Calculated properties

r²SCAN gives ZnPdY$_6$ (#139) an electrons per atom (filled shells, Y 4d) of 2.1, a band centre from the Fermi level (filled shells, Y 4d) of -1.24 eV, an electrons per atom (filled shells, Pd 4d) of 9.3, a band centre from the Fermi level (filled shells, Pd 4d) of -3.35 eV, an electrons per atom (filled shells, Zn 3d) of 9.9 and a band centre from the Fermi level (filled shells, Zn 3d) of -7.31 eV.
r2SCAN+rVV10 predicts that BiY$_2$K$_3$S$_6$ (#12) has an electrons per atom (filled shells, S 3p) of 4.9 and a band centre from the valence band top (filled shells, S 3p) of -1.55 eV.